{"compound": "MgHg3Se4", "space_group": "I-42m", "system": "holes", "method": "r2SCAN+SOC", "remark": "The undoped crystal's own electrons and holes change the coefficient by 10 μV/K or more up to 10¹⁹ per cm³ at 600 K and up to 10²⁰ at 900 K, and the second set's often at heavier doping and lower temperature too. Those values, of which some even have their sign reversed, hang on the gap, and on giving electrons and holes the same relaxation time. r2SCAN usually makes a gap too narrow. HSE06 gives these bands a gap of 0.69 eV", "maximum PF/τ at room temperature with a Seebeck coefficient of at least 100 μV/K in magnitude [×10¹⁰ W/(m K² s)]": 6.9}
{"compound": "Ba2LaInO5", "space_group": "Cmc21", "system": "holes", "method": "HSE06+SOC", "maximum S²σ/τ at room temperature [×10¹⁰ W/(m K² s)]": 7.3, "maximum S²σ/τ at 600 K [×10¹⁰ W/(m K² s)]": 11, "maximum S²σ/τ at 900 K [×10¹⁰ W/(m K² s)]": 14}